Calculated properties

orthorhombic CuNCO in Cmcm / rVV10 / formation energy 0.25 eV atom⁻¹